Within r²SCAN, orthorhombic Ru₂Al in Cmcm is found to have a number of 4d electrons per ruthenium atom in filled states of 7.3, a centroid of the occupied Ru 4d PDOS (E_F = 0) of -3.00 eV, a number of 3p electrons per aluminum atom in filled states of 2.1 and a centroid of the occupied Al 3p PDOS (E_F = 0) of -4.17 eV.

Within r²SCAN, orthorhombic Sc₈InAl₂ in Immm is found to have a volume dependence of the magnetic moment, ∂ln m/∂ln V of 0.34 and an inverse volume compressibility of 65.1 GPa.

hexagonal Sr₇H₁₂Br₂ in P6̄ was studied in r2SCAN shifted to the HSE06 gap, where its n_o(589 nm) equals 1.96 and its RI at 589 nm (along c) equals 1.94.

Sr2Au4ZnIn3 in P-4m2 was studied in r²SCAN, where its C_abs/V of a small sphere in water (400–700 nm) equals 24 μm²/μm³ and its C_abs/V of a small sphere in water (700–1350 nm) equals 4.5 μm²/μm³.

trigonal Ce₂PaO₆ in P3̄m1 was studied in r²SCAN, where its number of 5d electrons per cerium atom in filled states equals 1.3, its centroid of the occupied Ce 5d PDOS (E_F = 0) equals -4.90 eV, its number of 4f electrons per cerium atom in filled states equals 1.0, its centroid of the occupied Ce 4f PDOS (E_F = 0) equals -1.80 eV, its number of 6d electrons per protactinium atom in filled states equals 1.5 and its centroid of the occupied Pa 6d PDOS (E_F = 0) equals -5.79 eV.

Within r2SCAN+rVV10, PrDyYb2S6 in P21/m is found to have an average volume of praseodymium atoms by Bader partitioning of 19.1 Å³, an average volume of dysprosium atoms by Bader partitioning of 15.6 Å³, an average volume of ytterbium atoms by Bader partitioning of 14.4 Å³ and an average volume of sulfur atoms by Bader partitioning of 27.8 Å³.

monoclinic Ta₅Nb₄Al in C2/m was studied in r²SCAN, where its EFG tensor eigenvalue V_zz for Al equals -0.61 ×10²¹ V/m², its EFG asymmetry (Al) equals 0.96, its magnitude of C_Q(Al) equals 2.15 MHz and its Al NQR frequency ν_NQR (highest line) equals 0.571 MHz.

Within r²SCAN, orthorhombic Ta₆Rh₅Pd in Immm is found to have an interband ε_2 averaged over 800–2500 nm of 27.

Ba2Ag2Zn15 in R-3m was studied in r²SCAN, where its elastic modulus c11 equals 113 GPa, its elastic modulus c12 equals 48.5 GPa, its elastic modulus c13 equals 41.1 GPa, its elastic modulus c33 equals 91.1 GPa, its elastic modulus c44 equals 27.9 GPa and its elastic modulus c14 equals 0.3 GPa.

CoNb2S4 in Pnnm was studied in r²SCAN, where its number of 3d electrons per cobalt atom in filled states equals 7.6, its centroid of the occupied Co 3d PDOS (E_F = 0) equals -2.57 eV, its number of 4d electrons per niobium atom in filled states equals 4.2, its centroid of the occupied Nb 4d PDOS (E_F = 0) equals -3.45 eV, its number of 3p electrons per sulfur atom in filled states equals 4.5 and its centroid of the occupied S 3p PDOS (E_F = 0) equals -4.48 eV.

monoclinic Au₂ZnAl in C2/m was studied in r²SCAN, where its free-carrier plasma energy without interband screening equals 7.92 eV, its lowest bare plasma energy over all polarisations equals 7.59 eV, its energy of the lowest plasmon mode equals 15.28 eV, its plasmonic quality factor −ε_1/ε_2 at 633 nm equals 0.64, its total solar absorptance of an opaque surface equals 23 % and its T_lum (film thickness 10 nm) equals 15 %.

Within r2SCAN shifted to the HSE06 gap, orthorhombic cesium permanganate in Pnma is found to have a n(0) of 1.98, a high-frequency dielectric constant ε_∞ of 3.90, an index of refraction n for 589 nm light of 2.09, a zero-frequency electronic birefringence Δn(0) of 0.011, a birefringence (λ = 589 nm) of 0.011 and an Abbe's number of 10.